DFT results

DFT-r2SCAN gives orthorhombic Ir₃Rh₂Ba₂B₄ (Fmmm, #69) an ε″ (interband, 0.5 eV) of 19, an ε″ (interband, 0.75 eV) of 16, an ε″ (interband, 1 eV) of 19, an ε″ (interband, 1.25 eV) of 25, an ε″ (interband, 1.5 eV) of 22 and an ε″ (interband, 2 eV) of 15.
DFT-r2SCAN gives monoclinic Zr₂Hf₂C₃ (C2/m, #12) an ε″ (interband, 3 eV) of 11 and an ε″ (interband, 5 eV) of 8.7.